- dissociation step *CCHCCH(O)CH2CH2CC → *CCCH2CH2CH(C)O + *CHC on the (100) facet of Ir: harmonic transition-state theory on RPBE//rev-vdW-DF2 lg(k_fwd/s⁻¹) at 200 °C -1.2, lg(k_fwd/s⁻¹) at 300 °C 1.3, lg(k_fwd/s⁻¹) at 400 °C 3.2, log10 of the reverse reaction rate per site in s⁻¹ at unit coverages and 300 °C -1.9